Computed values

MnP-type PdGe (Pnma), (010) surface, 7.1 Å film by DFT-PBEsol → calculated bandgap energy 0.00 eV
SnCuAg<sub>2</sub>(100) (Pmn2<sub>1</sub>, no. 31), t<sub>film</sub> = 9.5 Å by DFT-PBE → calculated bandgap energy 0.00 eV
cubic sodium bismuthide by DFT (r2SCAN) → formation energy -0.49 eV per atom; vs lab value: Na3Bi (P63/mmc): formation enthalpy = -190.5 kJ/mol
Si<sub>2</sub>CGe (P6<sub>3</sub>mc, no. 186), neutral Si vacancy (V<sub>Si</sub>) (4-fold site), 32-atom cell, μ<sub>i</sub> = μ<sub>i</sub>(pure element) by DFT-PBE (remark: doubtful) → formation energy -0.38 eV
Al<sub>4</sub>AuPd(11-20) (R-3m, no. 166), t<sub>film</sub> = 6.4 Å by DFT-PBE → average nearest-neighbor distance 2.554 Å, height difference between the highest and lowest nuclei in the film 4.272 Å, minimum nearest-neighbour distance 2.537 Å
NiCoFe (C2/m, no. 12) by PET-OMat-S (machine-learned potential) → modulus of rigidity (Hill average) 79.54 GPa, Young's modulus E in the Hill approximation 206.2 GPa; vs lab value: NiCoFe (Fm-3m): shear modulus = 60 GPa (polycrystal), Young's modulus = 162 GPa (polycrystal)
ordered Sn<sub>0.0625</sub>Ge<sub>0.8125</sub>Si<sub>0.125</sub> (P3m1, no. 156), In dopant on a Ge site (In<sub>Ge</sub>) (site 8 of 13), substitution level 1/39 by DFT (r2SCAN) (remark: doubtful) → net spin magnetization integrated over the cell 0.101 Bohr magnetons, largest atomic spin magnetic moment 0.006 Bohr magnetons
ordered Ga<sub>0.2</sub>Al<sub>0.8</sub>As(100) (Imm2, no. 44), t<sub>film</sub> = 6.0 Å by DFT-PBEsol → ionization potential (IP) 5.30 eV
GeSiCSn(11-20) (R3m, no. 160), t<sub>film</sub> = 7.5 Å by DFT-PBEsol → electron affinity (EA) 4.31 eV
berndtite (tin disulfide) (P-3m1, no. 164), two-dimensional structure, thickness of 2 layers by hybrid DFT (HSE06) → calculated bandgap energy 2.33 eV; vs lab value: SnS2 (P-3m1): band gap = 2.27 eV (monolayer)
ordered W<sub>0.5</sub>Mo<sub>0.5</sub>Se<sub>0.5</sub>Te<sub>1.5</sub> (Pm, no. 6) by rev-vdW-DF2 → average distance d<sub>avg</sub> from Se to the 3 nearest atoms 2.559 Å
NiPt<sub>2</sub>Co<sub>2</sub>Fe<sub>5</sub> (P2/m, no. 10) by revPBE → average volume per atom 12.9 Å^3/atom
beryllium chloride (P-3m1, no. 164), two-dimensional structure, thickness of 3 layers by rev-vdW-DF2 → electron affinity (EA) 1.93 eV
Al<sub>2</sub>GaScP<sub>4</sub> (P4/mmm, no. 123) by DFT (r2SCAN) → lattice constant a 3.642 Å, length of lattice vector c 10.28 Å, theoretical density 3.564 g/cc, average nearest-neighbor distance 2.524 Å, minimum nearest-neighbour distance 2.476 Å
HfSiC2 (R3m) by DFT (LDA) (remark: doubtful: it includes the strain energy of another functional's geometry) → formation energy -0.01 eV per atom
ordered Hg<sub>0.5</sub>Zn<sub>0.5</sub>Se(11-20) (P3m1, no. 156), t<sub>film</sub> = 8.5 Å by PBE+D3(BJ) → electron affinity (EA) 4.47 eV
ordered In<sub>0.5</sub>Al<sub>0.5</sub>N (P3m1, no. 156), neutral In vacancy (V<sub>In</sub>) (site 1 of 3), 36-atom simulation cell by DFT (LDA) (remark: doubtful: the moment doesn't fit the electron count, so bands are partly filled on this k-mesh) → net spin magnetization integrated over the cell 2.703 Bohr magnetons, largest atomic spin magnetic moment 0.870 Bohr magnetons
TiYGe (P4/nmm, no. 129) by DFT (LDA) (remark: doubtful: it includes the strain energy of another functional's geometry) → formation energy -0.76 eV per atom
scandium aluminate (R3c, no. 161), neutral Al antisite on the Sc site (Al<sub>Sc</sub>), 40-atom simulation cell by hybrid DFT (HSE06) → calculated widest DOS gap near the Fermi level E<sub>F</sub> 6.656 eV, calculated energy gap between occupied and unoccupied states 6.656 eV
NbTa<sub>2</sub>N<sub>3</sub>(10-10) (P-62m, no. 189), t<sub>film</sub> = 9.0 Å by DFT-PBE → electronic DOS in a window of about ±0.2 eV centered on the Fermi energy 0.490 states/eV per atom
Cd3SSeTe (100) (Imm2), slab thickness = 4.4 Å by HSE06@PBE → electron affinity (EA) 3.55 eV
tantalum pentoxide(001) (C2/m, no. 12), t<sub>film</sub> = 10.3 Å by DFT (LDA) → ionization potential (IP) 6.57 eV
ordered LaNi<sub>2</sub>Si<sub>1.5</sub>Ge<sub>0.5</sub> (Amm2, no. 38) by LAK (remark: doubtful: it includes the strain energy of another functional's geometry) → formation energy -0.65 eV per atom
Sb2S3, sheet by DFT-PBEsol → ionization potential (IP) 6.06 eV